Computed values

- Ag₅Cu₄ (space group C2/m): DFT (LDA) density of states within about 0.4 eV of the Fermi energy 0.292 states/eV per atom